Computed values

compound, case, theory, remark, C_Q(⁶⁷Zn) [MHz], EFG tensor asymmetry
"InGaZnO4 (amorphous, low density, 5.53 g/cm³)", "Zn atom (bonded to 4 O; 3.60 Å from the defect) at an O vacancy holding two H (charge 0; as two H on metals; the missing O was bonded to 2 In and 1 Zn; nearest metals In at 2.0 Å, Zn at 2.1 Å, In at 2.1 Å, Zn at 3.6 Å and Zn at 3.6 Å)", r2SCAN meta-GGA, such values missed their lab check; a learned potential made the glass, -20.5, 0.47